Simulation summary

Formula  Symmetry  System  Method  Remark  Result
gas-phase EI fragmentation pathway HfF₃(NH₂) + e⁻ → HfF₂(NH₂) + F⁺ + 2e⁻  -  -  r2SCAN-D4//ωB97X-D3(BJ)  not checked against measurements  thermochemical reaction threshold ΔE(0 K) 24.39 eV
amorphous In-Ga-Zn oxide (In:Ga:Zn = 2:1:1)  -  In atom (bonded to 5 O; to 6 O without the defect; 2.62 Å from the defect) at an O vacancy (charge +2; the missing O was bonded to 3 In and 1 Zn; nearest metals In at 2.4 Å, Zn at 2.5 Å, In at 2.6 Å, In at 2.6 Å and In at 3.4 Å)  LAK on r2SCAN geometries  such values missed their lab check, which had only other elements; a learned potential made the glass  ¹¹⁵In nuclear quadrupole coupling constant (C_Q) 251 MHz
reaction Ti(CH3CH(CH3)O)4(NH3)* → Ti(CH3CH(CH3)OH)(CH3CH(CH3)O)3(NH2)* on N/Ti-terminated TiN(100)  -  -  rev-vdW-DF2  this method missed its lab check; only an estimate, as no saddle converged  activation energy from the adsorbed reactant 1.34 eV
wurtzite Al0.67Sc0.33N with Mg on 12.5% of the cation sites and compensating vacancies on 4.17% of the N sites  -  stress-free, one quasi-random Al26Sc16Mg6N46 cell  r2SCAN+rVV10  -  cell volume normalised by the number of cation sites 23.53 Å³; unit-cell c/a ratio 1.468; average internal parameter u 0.4133
gas-phase ion-pair formation e⁻ + CuCp(py) → CuCp⁻ + pyridine⁺ + e⁻  -  py: pyridine  ωB97M-V//ωB97X-D3(BJ)  not checked against measurements; a structure keeps a stray imaginary mode  thermochemical reaction threshold ΔE(0 K) 9.92 eV
wurtzite Al0.67Sc0.33N with Ga on 8.33% of the cation sites  -  stress-free, one quasi-random Al28Sc16Ga4N48 cell  r2SCAN  the same calculation in r2SCAN+rVV10 missed its lab check  εxx^∞ (x ⊥ c) 5.04; ε∞,∥ 5.28
TiSi₂ (titanium disilicide)  Fddd, orthorhombic  substitutional Sb on the Si site at a stacking fault on the (001) plane, fault vector 1/4[110], cell axes ordered b < a < c  RPBE on r2SCAN geometries  not checked against measurements  segregation energy at the site closest to the fault plane (negative = bound) -0.148 eV
short-circuited Mo(110)/Pca2_1-Hf₀.₅Zr₀.₅O₂(001)/Mo(110) heterostructure  -  8 cation planes thick, ordered alloy, bcc Mo strained to fit the film, abrupt single-domain model, polarization counted from cubic fluorite, with Ta in place of all the outermost cations and 1/2 O added for each outermost cation at its top interface, polarized away from the top interface, at the interface that the polarization points toward  r2SCAN+rVV10  not checked against measurements; the film reconstructed here  number of contacts from film Hf to electrode Mo, normalized by interface area 13.9 per nm²; shortest distance from a film hafnium atom to an electrode molybdenum atom 2.81 Å; mean interfacial bond length between film Hf and electrode Mo 3.27 Å
amorphous oxide with a metal composition of In:Ga:Zn = 3:1:1  -  O atom (bonded to 1 In, 1 Ga and 2 Zn; to 2 In, 1 Ga and 1 Zn without the defect; 2.17 Å from the defect) at an O vacancy holding one H (charge +1; as H on metal; the missing O was bonded to 2 In and 1 Zn; nearest metals In at 1.8 Å, Zn at 1.9 Å, In at 2.1 Å, In at 3.3 Å and Zn at 3.4 Å)  r2SCAN  not checked against measurements; a learned potential made the glass; includes a lasting rearrangement of the glass; without the cell's charged background, about 0.2 eV higher per unit of positive charge; with the core hole its sign may differ  initial-state ΔBE(O 1s) vs. the O mean in the defect-free film -0.45 eV; initial-state contribution to the O 1s binding energy shift, referenced to the same atom with no defect present -0.04 eV
Ga₂O₃ with an amorphous structure  -  Ga atom (with a share of the trapped electrons; neighbours O at 1.90, 1.93, 2.05 and 2.19 Å; nearest metal Ga at 2.36 Å; 1.92 Å from the defect) at an O vacancy holding one H (charge -1; as H on metal; the missing O was bonded to 3 Ga; nearest metals Ga at 1.7 Å, Ga at 1.9 Å, Ga at 2.2 Å, Ga at 2.7 Å and Ga at 3.2 Å)  HSE06 on r2SCAN geometries  such values missed their lab check; a learned potential made the glass; metals trap two of the electrons, and in HSE06 such forms are almost never as stable as charge +1  ⁷¹Ga QCC (C_Q) -31.0 MHz; EFG asymmetry parameter η 0.61
clean (110)-oriented RuAl surface  -  C atom (bonded to 2 H, C and Ga) of intact adsorbed GaEt3, at a coverage of 1.00/nm²  PBEsol ΔSCF on r2SCAN+rVV10 geometries  not checked against measurements; partly dissociated, with a bond stretched by over 18%; at best metastable, as a reacted form is lower  core-level C 1s binding-energy shift (relative to C bonded to 2 H, C and Ga in gaseous GaEt3, after adding the adsorbate-free surface's work function) -0.99 eV
clean Cu(111) surface  -  band of the bend of NH bonded to C and two Cu (the 3rd highest in wavenumber of 4 such; one mode per cell) at the reacting site after the step aniline → NHPh* + H* (aniline dissociates at a bond to H), 0.9 nm² surface cell  rev-vdW-DF2  not checked against measurements; the product may have lower forms  IR band intensity per simulation cell (electric field along the surface normal) 10 km/mol
HfO₂ (amorphous, initially bare) after HF adsorption to a surface coverage of 15.1 per square nanometer  -  reaction HF(g) → HF(surface, split or whole), 1.20 nm² supercell  r2SCAN+rVV10  not checked against measurements; a rebuilt layer, which a real surface needn't reach; one patch of a glass that a learned potential made  average reaction energy from zero to this coverage -1.40 eV; average reaction energy from 10.0 per nm² to this coverage -1.04 eV
the gas-phase reaction Ir(CO)3(NO) → Ir(CO)2(NO) + CO  -  -  a collision-limit estimate on ωB97M(2)//PBE0-D3(BJ)  not checked against measurements  log10 of the upper-bound first-order rate constant (s⁻¹) in the high-pressure limit at 200 °C 3.8; log10 of the upper-bound first-order rate constant (s⁻¹) in the high-pressure limit at 300 °C 6.4; log10 of the upper-bound first-order rate constant (s⁻¹) in the high-pressure limit at 400 °C 8.1
amorphous oxide with a metal composition of In:Ga:Zn = 4:1:1  -  O atom (bonded to 3 In; to 3 In and 1 Zn without the defect; 2.68 Å from the defect) at an O vacancy holding two H (charge 0; as two H on metals; the missing O was bonded to 3 In and 1 Zn; nearest metals In at 2.1 Å, In at 2.1 Å, In at 2.1 Å, In at 3.3 Å and In at 3.8 Å)  HSE06 on r2SCAN geometries  such values missed their lab check; a learned potential made the glass; includes a lasting rearrangement of the glass  electric quadrupole coupling constant C_Q of the O-17 nucleus 5.89 MHz
Sc(CH₃CH(CH₂)CH₃)Cl₂ adsorbed on Al₃Sc(111) terminated by both Al and Sc atoms  -  -  r2SCAN+rVV10//rev-vdW-DF2  the same calculation in rev-vdW-DF2 missed its lab check  ΔE_form (ref. Sc(s), CH₄(g), HCl(g), H₂(g)) -3.00 eV
fluorine-covered α-cristobalite SiO₂(101) at 4.9 F atoms/nm²  -  etch step (*O)SiF3 + COF2(g) → *OCOF + SiF4(g) (COF2 breaking the last Si-O back bond; once the site has reacted with 2 HF), cell area 1.63 nm²  RPBE//r2SCAN+rVV10  not checked against measurements  adsorption energy of the pre-reaction complex (negative if exothermic) 0.01 eV; relative energy of the separated products (separated reactants = 0) -0.19 eV; reaction energy from separated reactants to separated products at the most favorable site found -0.28 eV; energy change on forming the adsorbed products from the separated reactants 0.02 eV
amorphous GeSe₂ with one added Co atom  -  defect charge +1, EF at mid-gap, mean over cells (lowest-energy site in each)  HSE06 on r2SCAN geometries  not checked against measurements; a learned potential made the glass; the guest binds to a flaw of the glass in some cells; the glass settled further in some cells  formation energy with μ_Co set to the energy of an isolated Co atom -3.41 eV
(CH₃)₃CNH₂ + O → (CH₃)₃CNH + OH reaction with all species adsorbed on Mo(110)  -  -  rev-vdW-DF2  -  d(N–H) at the transition state for the bond being cleaved 1.75 Å; hydrogen-oxygen distance in the activated complex (bond being formed) 1.04 Å; modulus of the imaginary harmonic frequency of the transition structure on a rigid slab 139 cm^-1; net Bader charge on the adsorbate in the activated complex -1.12 e; ΔZPE‡ (forward) -0.12 eV
substitutional Al at the Ir site 0.8 Å below the Si-terminated IrSi(011) surface  -  lattice parameters b < a < c  BEEF-vdW on rescaled rev-vdW-DF2 geometries  the same calculation in rev-vdW-DF2 missed its lab check on pure metals  formation energy of substitutional Al on the Ir site (referenced to the elemental solids) 0.26 eV
surface decomposition of SiH₂Br₂* to SiH₂Br* + Br* on the Si termination of NbSi₂(10-12)  -  -  RPBE//rev-vdW-DF2  not checked against measurements  surface reaction energy ΔE, each adsorbate in its own cell -0.74 eV
amorphous oxide with a metal composition of In:Ga:Zn = 5:1:3  -  O atom (neighbours Zn at 2.02 Å (which has 4 O), Zn at 2.04 Å (4 O), In at 2.18 Å (5 O), In at 2.21 Å (6 O)), defect-free, melt-quenched sample 3  LAK ΔSCF on r2SCAN geometries  not checked against measurements; a learned potential made the glass  O 1s chemical shift in binding energy, referenced to the average of all O sites in the defect-free film 0.18 eV
Si(001)-(2×1):H with one C atom immediately below the reaction site, which is itself not part of the H coverage  -  reaction Si2H6(g) → SiH3* + SiH3* (dissociative adsorption) at the two atoms of one dimer (bare Si and bare Si), 2.36 nm² supercell  transition-state theory on rev-vdW-DF2//r2SCAN+rVV10  r2SCAN+rVV10 missed its lab check on barriers; a lower path may exist  log10(k/s⁻¹) from the adsorbed state at 800 °C 10.3; log10(k/s⁻¹) from the adsorbed state at 1000 °C 10.6
gas-phase EI fragmentation pathway SiClBr₂I + e⁻ → SiClBr₂ + I⁺ + 2e⁻  -  -  r2SCAN-D4//ωB97X-D3(BJ)  not checked against measurements  thermochemical reaction threshold ΔE(0 K) 13.25 eV
the reaction SiFI2* → SiFI* + I* on Ni-terminated δ-Ni2Si(100) (axes b < a < c)  -  -  RPBE//rev-vdW-DF2  no saddle, as the path falls straight to the products  energy of the highest point on the proposed path relative to the adsorbed reactant 0.13 eV
amorphous-phase Ta₂O₅  -  reaction Ta-O + NH3 → Ta-NH2 + H-O of one molecule with one Ta-O bond, at a typical 2.07 Å bond making Ta–O–Ta angles of 106° and 106°, target Ta bonded to 6 O, leaving O to 3 Ta  r2SCAN+rVV10  a learned potential made the glass; other bonds change too; rough, as the saddle's unstable mode wasn't resolved; the attacked bond doesn't fully break; a higher saddle may lie on the way  transition-state ΔZPE with respect to the free molecule and the bare glass 0.05 eV
the gas-phase dissociative electron attachment e⁻ + guan → (CH3)2CHNCNCH(CH3)2 + NMe2⁻  -  parent molecule: the neutral radical of the N,N'-diisopropyl-2-dimethylamidoguanidinato ligand  PBE0-D3(BJ)//ωB97X-D3(BJ)  not checked against measurements  thermochemical reaction threshold ΔE(0 K) 0.39 eV
IrF₄(ads) on Ir(111)  -  -  optB88-vdW//rev-vdW-DF2  the same calculation in rev-vdW-DF2 missed its lab check on binding energies  ΔG of adsorption at 200 °C and a pressure of 10 Pa, harmonic adsorbate model -1.43 eV; ΔG of adsorption at 300 °C and a pressure of 10 Pa, harmonic adsorbate model -1.17 eV; ΔG of adsorption at 400 °C and a pressure of 10 Pa, harmonic adsorbate model -0.90 eV
(2×1) Si(100) with Br on every dimer atom, one each  -  etch step (*Si)SiBr3 → *SiBr + SiBr2(g) (SiBr2 leaving; once the site has reacted with 2 HBr), 1.18 nm² supercell  HSE06-D3(BJ)//r2SCAN+rVV10  not checked against measurements; includes the strain of a crowded layer  ΔE to the adsorbed final state, prior to desorption 0.25 eV
wurtzite AlN with Lu on 16.7% of the cation sites  -  (0001) film at +1% biaxial strain, one quasi-random Al40Lu8N48 cell  r2SCAN  the same calculation in HSE06 missed its lab check  theoretical energy band gap (counting any defect levels) 4.05 eV
amorphous Si3N4 with 4.3 NH2 and 4.3 NH per nm²  -  reaction Ta(NtBu)(NMe2)3 → TaC10H27N4* (in which the surface's N-Si bond parts; Ta(NtBu)(NMe2)3 = (tert-butylimido)tris(dimethylamido)tantalum), 1.16 nm² cell  rev-vdW-DF2//r2SCAN+rVV10  r2SCAN+rVV10 missed its lab check on barriers; its edge-sharing tetrahedra may be unusually reactive; one patch of a glass that a learned potential made; the slab has a lower form  transition-state level, with the zero of energy at the separated reactants 0.27 eV
borophosphosilicate glass with three B and two P to 14 Si (modelled as Si28B6P4O75)  -  reaction Si-O + NH3 → Si-NH2 + H-O of one molecule with one Si-O bond, at one 1.63 Å bond picked for a low transition state, with the attacked Si bonded to 4 O, and the leaving O to 1 P and 1 Si at an angle of 151° to the bond  transition-state theory on r2SCAN+rVV10  not checked against measurements; the glass is a bond-switching model; may be several orders of magnitude too high; rough, as the saddle's unstable mode wasn't resolved; no tunnelling or back reaction  log10 of the rate constant in s⁻¹ from the pre-reaction complex at 25 °C 2.4; log10 of the rate in s⁻¹, normalized per bond, at the equilibrium gas loading for 1 bar and 25 °C 1.4